When the tetragonal (P42/nmc) phase of Hf0.5Zr0.5O2 doped with Pr on 12.5% of cation sites, with 3.12% of the O sites vacant for charge compensation (stress-free, Hf14Zr14Pr4O62 SQS supercell, one configuration) is calculated with r2SCAN+rVV10 (remark: the tetragonal cell is distorted, and is tetragonal only on average), the mean Born effective charge of Pr is 4.18 e, the mean Born effective charge of Hf is 5.23 e, the mean Born effective charge of Zr is 5.37 e and the mean Born effective charge of O is -2.66 e.